Computed values

Q: What does r2SCAN ΔSCF on r2SCAN+rVV10 geometries give for a Zn atom (in HOZn; bonded to O, and to 2 O of the surface) of the adsorbed product of the step O-ZnEt* + OH → O-Zn(OH)* + Et (earlier: ZnEt2 binds at O-H and loses Et as C2H6) on hydroxylated wurtzite ZnO(0001) (5.6 bridging OH/nm²) (adsorption density 0.92 nm⁻²) (remark: not checked against measurements; the slab has an unscreened polarization field; the product may have lower forms)?
A: The ΔBE of Zn 2p3/2 vs. 2-fold C-coordinated Zn in gas-phase Zn(C2H5)2 is -3.40 eV, the initial-state part of the Zn 2p3/2 shift (relative to Zn bonded to 2 C in gaseous ZnEt2) is -2.49 eV and the final-state (screening) part of the Zn 2p3/2 shift (relative to Zn bonded to 2 C in gaseous ZnEt2) is -0.91 eV.